When AlCdGaSc (Pmmm, No. 47) is calculated with HSE06, the calculated E_g is 0.00 eV.
When HfN2Zn (R-3m, No. 166) is calculated with PBE0-1/3, the calculated E_g is 3.56 eV.
We ran DD-RSH-CAM on hexagonal lanthanum(III) oxide (P-3m1, No. 164) and found that its calculated E_g is 6.48 eV. Experimentally, it has a band gap of 6.0 eV (approximate).
When Cd5S4Se (R3m, No. 160) (under 2 GPa pressure) is calculated with HSE06, the calculated E_g is 1.75 eV.
We ran ωB97X on yttrium sesquiselenide (C2/m, No. 12) and found that its calculated E_g is 6.43 eV.
When IrTeI (P3m1) is calculated with r2SCAN0, the calculated E_g is 2.11 eV.
When Al5As2BiSe3 (Pmm2, No. 25) is calculated with HSE06, the calculated E_g is 1.16 eV.
We ran r2SCAN on Cr2NbTa3 (P4/mmm, No. 123) and found that its calculated E_g is 0.00 eV.
When BeSiP2 (I-42d) is calculated with HSE06, the calculated E_g is 1.89 eV.
We ran HSE06+D3(BJ) on Hf2NbSe2Te4 (P3m1) (+1.5% uniaxial strain along [11-20]) and found that its calculated E_g is 0.00 eV.
We ran HISS on FeMnNi8Pt2 (C2/m, No. 12) and found that its calculated E_g is 0.00 eV.
When N3ScW (Ama2, No. 40) is calculated with HSE06, the calculated E_g is 2.16 eV.